Computed values

- Br6RbSnTm (space group P312): r2SCAN+rVV10 energy separation ΔE to the next valence band 1.10 eV
- Ta2V3Si (space group R-3m): r²SCAN density of states at the Fermi level with spin-orbit coupling 0.85 per eV per atom, cohesive energy per atom with spin-orbit coupling (SOC) 5.96 eV atom⁻¹
- CuPdSr (space group Imma): r²SCAN Im ε_inter at ħω = 0.5 eV 26, Im ε_inter at ħω = 0.75 eV 37, Im ε_inter at ħω = 1 eV 53, Im ε_inter at ħω = 1.25 eV 39, Im ε_inter at ħω = 1.5 eV 19, Im ε_inter at ħω = 2 eV 16
- AgBa4I2In (space group P2/m): r2SCAN+rVV10 total magnetic moment per atom 0.08 μ_B/atom
- Hf5Zr (space group P-62m): r²SCAN CIELAB lightness L* 81, a* coordinate in CIELAB color space -3, yellowness (b*) 0.00, C*ab 3
- Co6Ge6Sc (space group Imm2): r²SCAN plasma energy ħω_p 2.71 eV, root-mean-square Fermi velocity 3.32 ×10⁵ m/s, interconnect figure of merit ρλ 24.4 ×10⁻¹⁶ Ω m², ωp,min 1.66 eV, ħω_p (max) 4.06 eV, resistivity scaling figure of merit ρλ for the best axis 10.8 ×10⁻¹⁶ Ω m²
- FeKLuO3 (space group Cmcm): r2SCAN+U hole eff. mass (a direction) 7.9 m_0
- CoF6Li2Zn (space group R3): r2SCAN+U Zn 3d electron count per atom (filled states) 10, occupied Zn 3d band centre relative to the VBM -4.08 eV, Co 3d electron count per atom (filled states) 7.1, occupied Co 3d band centre relative to the VBM -2.07 eV, F 2p electron count per atom (filled states) 5.8, occupied F 2p band centre relative to the VBM -3.87 eV
- As2GeO8Sr (space group C2/m): r2SCAN shifted to the HSE06 gap static refractive index n(0) 1.75, optical dielectric constant 3.05, n(589 nm) 1.77, long-wavelength birefringence 0.054, optical birefringence at 589 nm 0.056, Abbe number 52
- Rb2BaO2 (space group P-3m1): r2SCAN+rVV10 shifted to the HSE06 gap static refractive index n(0) 1.90, optical dielectric constant 3.62, n(589 nm) 2.01, long-wavelength birefringence 0.007, optical birefringence at 589 nm 0.002, direct absorption edge (α = 1 μm⁻¹) 2.85 eV
- MgPdPtTi (space group F-43m): r²SCAN optical dielectric constant (real part, 633 nm) -1.9, ε2 at 633 nm 13
- CuS4Y2 (space group P21/c): r²SCAN convex hull distance ΔE_hull 60 meV atom⁻¹, cohesive energy Ec 5.17 eV atom⁻¹, crystal density 4.43 g/cc
- Ca3Rh3Si2 (space group Pnma): r²SCAN plasma energy ħω_p 2.61 eV, root-mean-square Fermi velocity 3.37 ×10⁵ m/s, interconnect figure of merit ρλ 26.6 ×10⁻¹⁶ Ω m², ωp,min 1.73 eV, ħω_p (max) 3.71 eV, resistivity scaling figure of merit ρλ for the best axis 14.8 ×10⁻¹⁶ Ω m²
- Rb2TeO3 (space group C2/m): r2SCAN shifted to the HSE06 gap static refractive index n(0) 1.70, optical dielectric constant 2.87, n(589 nm) 1.73, long-wavelength birefringence 0.082, optical birefringence at 589 nm 0.094, Abbe number 29
- CuFeGaTi (space group F-43m): r²SCAN Ti 3d electron count per atom (filled states) 3.0, occupied Ti 3d band center relative to the Fermi level -1.90 eV, Fe 3d electron count per atom (filled states) 6.9, occupied Fe 3d band center relative to the Fermi level -1.80 eV, Cu 3d electron count per atom (filled states) 9.6, occupied Cu 3d band center relative to the Fermi level -3.79 eV
- InPd2Sr2 (space group C2/c): r²SCAN width of the hyperbolic frequency range 0.00 eV, average interband ε₂ between 800 and 2500 nm 39